- gaseous TiCl(NH3), name: amminechlorotitanium: binary-encounter-Bethe (BEB) theory on Hartree-Fock orbitals with an ωB97M-V threshold (remark: not checked against measurements; Hartree-Fock's electronic state may differ from DFT's; a ground state's spin is unsure) peak total electron-impact ionisation cross-section 11.0 Å², incident electron energy at maximum ionization cross section 66 eV
- Cl in the core of the Σ5 (001) CSL twist boundary in bcc Mo, 1.01 solutes per nm² of boundary: RPBE (remark: the same calculation in r2SCAN missed its lab check) most negative segregation energy among the sites, from the most stable site in bulk Mo (negative = attractive) -1.79 eV
- V_O near the a-Al2O3/bixbyite-In2O3(001) interface, 4.7 Å into the bixbyite In2O3 from interface 1, total charge +2, reaction: H in the O vacancy + H on a nearby anion → the vacancy + H2: DFT (r2SCAN) (remark: one path at one site in one model; the H2 is bound to the site; the end is hardly a minimum; not checked against measurements) ETS − EFS 0.02 eV, reaction energy 0.83 eV
- baddeleyite (ZrO2), Mo incorporated on the Zr sublattice, total magnetization (μB): 0 for q = +2, 1 for q = +1: HISS + one-dimensional multiphonon theory with HSE06 coupling (remark: the host also self-traps holes; other routes probably dominate; depends on where the coupling is taken; such values missed their lab check badly, and real capture can be far faster) hole capture cross section by direct multiphonon emission at 300 K for the defect in charge state +1 1.4e-23 cm²
- Al/Mo co-substituted anatase TiO2 with 2 Al and 1 Mo on the Ti sublattice per 16 f.u., most stable configuration found, cell and ions fully relaxed, P-4m2 symmetry: DD-PBE0 on r2SCAN+rVV10 geometries (remark: not checked against measurements) theoretical band gap 3.52 eV
- amorphous gallium zinc oxide with an atomic Ga:Zn ratio of 1:1, Ga atom (bonded to 5 O at 1.87 to 2.09 Å), defect-free quenched configuration #2: DFT (r2SCAN) (remark: such values missed their lab check; a learned potential made the glass) NQCC C_Q for Ga-71 -24.0 MHz, EFG asymmetry parameter η 0.21
- a C dangling bond (backed by three Si) near the interface of SiO2 on the polar faces of 4H-SiC, 0.8 Å into the 4H-SiC from interface 2, the C face, (000-1), of 4H-SiC against SiO2, total charge 0, reaction: C-H + H2O → C-OH + H2: r2SCAN+rVV10 (remark: one path at one site in one model; not checked against measurements) E_rel of the initial state (ref. charge-neutral passivated site alone and free H2O) 0.73 eV, ETS − [E(neutral passivated site) + E(H2O, gas)] 4.79 eV, final-state energy EFS measured from the neutral passivated site and gas-phase H2O at infinite separation 2.99 eV
- MgO(111) (hydroxylated, initial bridging OH: 13.1 nm⁻², OH replaced by Cl: 6.6 nm⁻²), reaction OH(surface) + 1/2 Cl2(g) → Cl(surface) + 1/2 O2(g) + 1/2 H2(g), 0.92 nm² surface cell: r2SCAN+rVV10 (remark: not checked against measurements) mean ΔE_rxn from zero up to this coverage 1.70 eV